formula  case  theory  remark  intrinsic coercive field from max. dE/dP along the path, forward switching [MV/cm]  theoretical intrinsic coercivity from the steepest slope of the polarization-reversal path, backward [MV/cm]
As-doped wurtzite Al₀.₇₅Sc₀.₂₅N (4.17% anion substitution)  zero stress, single Al₃₆Sc₁₂N₄₆As₂ SQS, homogeneous polarization switching via the nonpolar h-BN-like phase  LDA  the same calculation in r2SCAN+rVV10 missed its lab check; real films switch at far lower fields  19.2  16.9
polar orthorhombic (Pca21) ZrO2 with Be on 3.12% of the cation sites and compensating vacancies on 1.56% of the O sites  (111) film at +2% biaxial strain, one quasi-random Zr31BeO63 cell, uniform polarization reversal through the tetragonal structure  r²SCAN  the same calculation in r2SCAN+rVV10 missed its lab check; real films switch at far lower fields  16.3  11.5
polar orthorhombic (Pca21) Hf₀.₅Zr₀.₅O₂ with Ga on 3.12% of the cation sites and P on 3.12% of the cation sites  σ = 0, Hf₁₅Zr₁₅GaPO₆₄ SQS (one configuration), homogeneous P reversal through Pbcm, O anions traversing the metal planes  LDA  the same calculation in r2SCAN+rVV10 missed its lab check; real films switch at far lower fields  31.4  32.3
Pca2₁ Hf₀.₅Zr₀.₅O₂ with 6.25% Sn on the cation sites  film orientation (001), biaxial strain +2%, one Hf₁₅Zr₁₅Sn₂O₆₄ SQS, switching path: uniform, via Pbcm, oxygen through the cation planes  PBEsol  the same calculation in r2SCAN+rVV10 missed its lab check; real films switch at far lower fields  15.3  15.4
wz-GaN:Ca,Hf with 8.33% Ca and 8.33% Hf as percentages of all cation sites  uniform switching path through layered-hexagonal, (0001) film, ε_biax = -2%, one quasirandom Ga₄₀Ca₄Hf₄N₄₈ cell  r2SCAN+rVV10  this method missed its lab check; real films switch at far lower fields  43.2  40.6
wurtzite AlN with As on 8.33% of the anion sites  stress-free, Al48N44As4 cell, uniform polarization reversal through the layered hexagonal structure  r2SCAN+rVV10  this method missed its lab check; real films switch at far lower fields  65.0  65.3
polar orthorhombic (Pca21) Hf₀.₅Zr₀.₅O₂ with Ge on 3.12% of the cation sites and Ti on 3.12% of the cation sites  zero stress, single Hf₁₅Zr₁₅GeTiO₆₄ SQS, homogeneous polarization switching via the tetragonal phase  r2SCAN+rVV10  this method missed its lab check; real films switch at far lower fields  9.1  11.5
polar Pca2₁ phase of ZrO₂ with 6.25 cat.% In and compensating vacancies on 1.56% of O sites  film orientation (111), biaxial strain 0%, one Zr₃₀In₂O₆₃ SQS, switching path: uniform, via Pbcm, oxygen through the cation planes  PBEsol  the same calculation in r2SCAN+rVV10 missed its lab check; real films switch at far lower fields  16.6  15.4
polar orthorhombic (Pca21) ZrO₂ with Ge on 6.25% of the cation sites and Sn on 6.25% of the cation sites  σ = 0, Zr₂₈Ge₂Sn₂O₆₄ SQS (one configuration), homogeneous P reversal through Pbcm, O anions traversing the metal planes  LDA  the same calculation in r2SCAN+rVV10 missed its lab check; real films switch at far lower fields  15.9  16.5
polar Pca2₁ phase of Hf₀.₅Zr₀.₅O₂ with 6.25 cat.% Ca and compensating vacancies on 3.12% of O sites  -2% biaxially strained (001) film, disorder represented by a single Hf₁₅Zr₁₅Ca₂O₆₂ SQS, concerted polarization flip, polar and spacer layers exchanging roles  LDA  the same calculation in r2SCAN+rVV10 missed its lab check; real films switch at far lower fields  11.1  3.6
wz-AlN with Si and compensating vacancies on 6.25% and 2.08% of the cation lattice sites, respectively  uniform switching path through layered-hexagonal, (0001) film, ε_biax = -3%, one quasirandom Al₄₄Si₃N₄₈ cell  r²SCAN  the same calculation in r2SCAN+rVV10 missed its lab check; real films switch at far lower fields  49.9  50.1
polar orthorhombic (Pca21) Hf0.75Zr0.25O2 with Ge on 6.25% of the cation sites  stress-free, one quasi-random Hf23Zr7Ge2O64 cell, uniform polarization reversal with oxygen crossing the cation planes, through Pbcm  r2SCAN+rVV10  this method missed its lab check; real films switch at far lower fields  18.6  18.7
wz-AlN:Sr,Hf with 4.17% Sr and 4.17% Hf as percentages of all cation sites  zero stress, single Al₄₄Sr₂Hf₂N₄₈ SQS, homogeneous polarization switching via the nonpolar h-BN-like phase  r²SCAN  the same calculation in r2SCAN+rVV10 missed its lab check; real films switch at far lower fields  29.9  29.7
polar orthorhombic (Pca21) ZrO₂ with Y on 12.5% of the cation sites and W on 6.25% of the cation sites  zero stress, single Zr₂₆Y₄W₂O₆₄ SQS cell, homogeneous polarization switching with polar and spacer layers interchanged  PBEsol  the same calculation in r2SCAN+rVV10 missed its lab check; real films switch at far lower fields  9.2  6.7
polar Pca2₁ phase of ZrO₂ with 3.12 cat.% Zn and compensating vacancies on 1.56% of O sites  biaxially strained (0%) (001) film, single Zr₃₁ZnO₆₃ SQS, coherent polarization reversal through the tetragonal structure  r²SCAN  the same calculation in r2SCAN+rVV10 missed its lab check; real films switch at far lower fields  8.0  6.3
polar orthorhombic (Pca21) ZrO2  (101) film at -3% biaxial strain, uniform polarization reversal with the polar and spacer layers swapping roles  r²SCAN  the same calculation in r2SCAN+rVV10 missed its lab check; real films switch at far lower fields  8.7  8.8
polar Pca2₁ phase of Hf₀.₅Zr₀.₅O₂ with 3.12 cat.% Sr and compensating vacancies on 1.56% of O sites  film orientation (001), biaxial strain -3%, one Zr₁₆Hf₁₅SrO₆₃ SQS, switching path: uniform, via Pbcm, oxygen through the cation planes  r²SCAN  the same calculation in r2SCAN+rVV10 missed its lab check; real films switch at far lower fields  17.6  19.6
polar Pca2₁ phase of ZrO₂ with 6.25 cat.% Ga and compensating vacancies on 1.56% of O sites  film orientation (001), biaxial strain -2%, one Zr₃₀Ga₂O₆₃ SQS, switching path: uniform, via Pbcm, oxygen through the cation planes  r²SCAN  the same calculation in r2SCAN+rVV10 missed its lab check; real films switch at far lower fields  14.1  11.2
wz-AlN:Zn,Si with 16.7% Zn and 16.7% Si as percentages of all cation sites  uniform switching path through layered-hexagonal, (0001) film, ε_biax = -2%, one quasirandom Al₃₂Zn₈Si₈N₄₈ cell  PBEsol  the same calculation in r2SCAN+rVV10 missed its lab check; real films switch at far lower fields  49.9  51.4
polar orthorhombic (Pca21) HfO₂ with Sr on 3.12% of the cation sites and Ta on 6.25% of the cation sites  σ = 0, Hf₂₉Ta₂SrO₆₄ SQS (one configuration), homogeneous P reversal through Pbcm, O anions traversing the metal planes  PBEsol  the same calculation in r2SCAN+rVV10 missed its lab check; real films switch at far lower fields  18.9  19.8
polar orthorhombic (Pca21) Hf0.5Zr0.5O2 with Ba on 6.25% of the cation sites and W on 6.25% of the cation sites  stress-free, one quasi-random Hf14Zr14Ba2W2O64 cell, uniform polarization reversal with oxygen crossing the cation planes, through Pbcm  r2SCAN+rVV10  this method missed its lab check; real films switch at far lower fields  14.9  11.7
polar orthorhombic (Pca21) HfO₂ with Ca on 6.25% of the cation sites and Nb on 12.5% of the cation sites  zero stress, single Hf₂₆Nb₄Ca₂O₆₄ SQS cell, homogeneous polarization switching with polar and spacer layers interchanged  r2SCAN+rVV10  this method missed its lab check; another path to the same state is lower; real films switch at far lower fields  11.9  11.4
carbon-doped polar orthorhombic Hf₀.₅Zr₀.₅O₂ (space group Pca2_1), C on 1.56% of anion sites, compensating V_O on 1.56% of O sites  σ = 0, Hf₁₆Zr₁₆CO₆₂ SQS (one configuration), homogeneous P reversal through Pbcm, O anions traversing the metal planes  PBEsol  the same calculation in r2SCAN+rVV10 missed its lab check; real films switch at far lower fields  17.3  18.0
HfO₂:(Al,H) in the polar Pca2₁ phase, 6.25% cation-site Al and 3.12% anion-site H  σ = 0, Hf₃₀Al₂O₆₂H₂ SQS (one configuration), homogeneous P reversal through Pbcm, O anions traversing the metal planes  r2SCAN+rVV10  this method missed its lab check; real films switch at far lower fields  17.8  15.6
wz-AlN:Be,Ge with 4.17% Be and 4.17% Ge as percentages of all cation sites  zero stress, single Al₄₄Be₂Ge₂N₄₈ SQS, homogeneous polarization switching via the nonpolar h-BN-like phase  PBEsol  the same calculation in r2SCAN+rVV10 missed its lab check; real films switch at far lower fields  28.5  28.9
polar orthorhombic (Pca21) ZrO2 with Nd on 6.25% of the cation sites and compensating vacancies on 1.56% of the O sites  (001) film at 0% biaxial strain, one quasi-random Zr30Nd2O63 cell, uniform polarization reversal with oxygen crossing the cation planes, through Pbcm  r²SCAN  the same calculation in r2SCAN+rVV10 missed its lab check; real films switch at far lower fields  15.3  14.9
wz-GaN:Sr,Hf with 8.33% Sr and 8.33% Hf as percentages of all cation sites  zero stress, single Ga₄₀Sr₄Hf₄N₄₈ SQS, homogeneous polarization switching via the nonpolar h-BN-like phase  PBEsol  the same calculation in r2SCAN+rVV10 missed its lab check; real films switch at far lower fields  32.7  29.4
wz-ZnO:Li,Sc with 16.7% Li and 16.7% Sc as percentages of all cation sites  zero stress, single Zn₃₂Li₈Sc₈O₄₈ SQS, homogeneous polarization switching via the nonpolar h-BN-like phase  r2SCAN+rVV10  this method missed its lab check; real films switch at far lower fields  5.1  3.9
Hf₀.₅Zr₀.₅O₂:(La,H) in the polar Pca2₁ phase, 3.12% cation-site La and 1.56% anion-site H  zero stress, single Zr₁₆Hf₁₅LaO₆₃H SQS, homogeneous polarization switching via the tetragonal phase  LDA  the same calculation in r2SCAN+rVV10 missed its lab check; real films switch at far lower fields  12.7  12.3
o-ZrO₂ (Pca2₁, polar) with 3.12% of O sites vacant and uncompensated  (111)-oriented film under -2% in-plane biaxial strain, Zr₃₂O₆₂ cell, homogeneous switching through the tetragonal structure  r²SCAN  the same calculation in r2SCAN+rVV10 missed its lab check; real films switch at far lower fields  9.2  10.4
wurtzite AlN with Zn on 8.33% of the cation sites and Hf on 8.33% of the cation sites  (0001) film at -3% biaxial strain, one quasi-random Al40Zn4Hf4N48 cell, uniform polarization reversal through the layered hexagonal structure  r2SCAN+rVV10  this method missed its lab check; real films switch at far lower fields  47.5  46.8